Formula & Space group & Functional & Volume [Å³ per atom] \\
\hline
BaSrCeBiO$_6$ & P$\bar{1}$, no. 2 & r²SCAN & 16.4 \\
Hf$_2$IrPd & Fm$\bar{3}$m, no. 225 & r²SCAN & 17.7 \\